Simulation summary

Formula & Space group & Case & Functional & Remark & Result \\
\hline
Co$_3$RuGeSi$_3$ & R3 & -1.5% biaxial strain in the (0001) plane & PBEsol & doubtful & strain energy 6.143 meV per atom; average in-plane normal stress (+ tensile, − compressive) -5.861 GPa \\
Sc$_5$YN$_6$ & Pmmm & -1.6% biaxial strain in the (001) plane & r²SCAN & - & strain energy 9.754 meV per atom; average in-plane normal stress (+ tensile, − compressive) -7.911 GPa \\
rock-salt LiBr & Fm$\bar{3}$m & +1.8% shear strain between [001] and [110] & r²SCAN & - & strain energy 0.441 meV per atom; shear component of the stress tensor 0.383 GPa \\
CrNbW$_2$N$_4$ & P3m1 & +1% biaxial strain in the (0001) plane & PET-OMat-S (machine-learned potential) & - & strain energy 3.986 meV per atom; average in-plane normal stress (+ tensile, − compressive) 6.200 GPa \\
Ga5P3As2 & R3m & -0.5% uniaxial strain along [0001] & CHGNet 0.3.0 (machine-learned potential) & - & strain energy 0.089 meV per atom; σ$_{uniaxial}$ (tensile > 0) -0.258 GPa \\
Pt$_3$LaB & P6/mmm & -1.6% biaxial strain in the (0001) plane & PBE & doubtful & strain energy 6.137 meV per atom \\
ZnCd$_2$S$_2$Se & Imm2 & -1.6% biaxial strain in the (010) plane & PET-OMAD-S (machine-learned potential) & - & strain energy 3.733 meV per atom; average in-plane normal stress (+ tensile, − compressive) -1.540 GPa \\
Ruddlesden-Popper TiSr$_2$O$_4$ & I4/mmm & +1% biaxial strain in the (110) plane & PW91 & - & strain energy 2.186 meV per atom; average in-plane normal stress (+ tensile, − compressive) 2.512 GPa \\